TaPd5Al4 (space group P4/mmm, tetragonal) by r²SCAN → DOS within ~0.2 eV of EF 0.423 states/eV per atom
Sc6As3SeS2 (space group C2/m), neutral Sc vacancy (next to 3 As, 2 S and 1 Se), 36-atom cell by r²SCAN → average nearest-neighbor outward relaxation at the defect site 0.015 Å, maximum host-atom displacement 0.094 Å
CaZn2GaAl (space group Imm2, orthorhombic), (100) face, 8.1 Å film by HSE06 (remark: doubtful: it includes the strain energy of another functional's geometry) → specific surface energy 1.06 J/m^2
germanium monosulfide (GeS) (space group P63mc, hexagonal), atomically thin sheet, 3 layers by rVV10 → average nearest-neighbor distance 2.456 Å, z_max − z_min of the atomic positions 10.22 Å, average spacing between neighboring layers 4.433 Å
HfIr4Al3 (space group P4/mmm), neutral Ir vacancy, 32-atom cell, from the pure elements by rev-vdW-DF2 (remark: doubtful: it includes the strain energy of another functional's geometry) → formation enthalpy 1.95 eV
Au2Cu3, (001)-cut slab, about 15 Å thick by LDA → DOS within ~0.2 eV of EF 0.284 states/eV per atom
SnPtS3Te (space group P3m1, trigonal), bromine dopant on a sulfur site (site 2 of 3), 1 in 12 by revTPSS (remark: doubtful: it includes the strain energy of another functional's geometry) → energy of substitution 0.85 eV
Zr5In3 (space group P63/mcm, hexagonal), neutral indium vacancy, 32-atom cell by HSE06 → DOS within ~0.4 eV of EF 0.743 states/eV per atom
LiCdBO3 (space group P-6), neutral Cd vacancy, 36-atom cell by r2SCAN+rVV10 → total magnetic moment per cell 1.997 μ_B, maximum local spin moment 0.509 μ_B
Sr2Ca6Ir (space group Fm-3m, cubic), palladium dopant on an iridium site, 1 in 4 by PET-MAD-S 1.6 (machine-learned potential) → energy of substitution -0.17 eV
La2Cu3AuAs4 (space group C222, orthorhombic), phosphorus dopant on an arsenic site (site 3 of 3), 1 in 12 by r²SCAN → DOS within ~0.4 eV of EF 0.203 states/eV per atom
manganese(II) sulfide (MnS) (space group I-4m2, tetragonal), chlorine dopant on a sulfur site, 1 in 16 by SOGGA (remark: doubtful) → total magnetic moment per cell 0.000 μ_B, maximum local spin moment 3.912 μ_B